| formula | case | theory | remark | harmonic vibrational frequency of the band's lowest mode [cm⁻¹] | harmonic wavenumber of the highest mode in the band [cm⁻¹] | harmonic wavenumber for polarization perpendicular to the surface [cm⁻¹] | harmonic wavenumber ν̃ probed by an in-plane electric field [cm⁻¹] |
|---|---|---|---|---|---|---|---|
| β-Si₃N₄(0001) with surface densities of 6.0 nm⁻² for NH₂ and 6.0 nm⁻² for NH | band of the symmetric N-C stretch of CH3 bonded to N (2 modes per cell) at the reacting site before the step N-Hf(NH2)(NMe2)2* + NH3 → N-Hf(NH2)2(NMe2)* + HNMe2 (earlier: Hf(NMe2)4 binds at N-H and loses NMe2 as HNMe2, then NH3 replaces the grafted group's NMe2 with NH2, releasing HNMe2), computational cell 1.5 nm² in area | r2SCAN+rVV10 | such values missed their lab check in r2SCAN+rVV10 | 968 | 992 | 989 | 982 |